DFT results

Calculations on the (0001) surface of Au6AgSn8 (space group R-3) (12.5 Å film) with DFT (PBEsol) yield a WF of 4.2 eV.
With r2SCAN meta-GGA, we obtain for the (0 1 0) surface of Au4Al (space group Cmmm) (9.7 Å film) (remark: doubtful) a WF of 5.0 eV.
Calculations on the (10-10) surface of Mg3Y3Ir2Au (space group P-62m) (12.7 Å film) with r2SCAN meta-GGA yield a WF of 2.9 eV.
Calculations on the (11-20) surface of La2PTe (space group R3m) (8.5 Å film) with r2SCAN meta-GGA yield a WF of 2.7 eV.
With DFT (PBEsol), we obtain for the (001) surface of Tl2CdGeSe4 (space group I-42m) (16.7 Å film) a WF of 5.2 eV.
Calculations on the (1 1 0) surface of MnFeAs (space group F-43m) (9.6 Å film) with DFT-LDA (remark: doubtful) yield a WF of 4.8 eV.
With DFT-LDA, we obtain for Te(Sb) (5-fold site) in a sheet of AuSb2S2 (1 in 8) (remark: doubtful) a WF of 4.7 eV.
Calculations on the (0 0 1) surface of AuAl (space group P4/nmm) (5.3 Å film) with r2SCAN meta-GGA yield a WF of 4.5 eV.
With HSE06 hybrid DFT, we obtain for the (1 1 0) surface of GaGe2Bi (space group I-42d) (4.2 Å film) a WF of 4.3 eV.
Calculations on the (0 0 1) surface of Ca4Sn2N (space group I41/amd) (7.2 Å film) with HSE06 hybrid DFT yield a WF of 3.3 eV.
Calculations on a two-dimensional structure of Ta3Te2 (space group I4/mmm) (2 layers) with HSE06+D3(BJ) yield a WF of 3.7 eV.
With HSE12s, we obtain for the (1 0 0) surface of Zr2Co2Al (space group Immm) (6.0 Å film) a WF of 4.3 eV.